DFT results

At the mBJ level, Mg<sub>2</sub>BeCd<sub>3</sub>Te<sub>6</sub> (P3m1) (-1.5% isotropic strain within the (0001) plane) shows a m<sub>h</sub>* (harmonic average over directions) of 0.429 m0.